- CsKWO2F4 (Cm): r2SCAN+D3(BJ)-ATM ω_max(Γ) of the simulation cell 881.1 1/cm, E_mix (ref. Cs2WO2F4 and K2WO2F4, both C2/m) 17.22 meV/atom
- ordered In0.2Al0.8As0.2P0.2Sb0.6 (Cm): LC-ωPBE ω_max(Γ) of the simulation cell 433.0 1/cm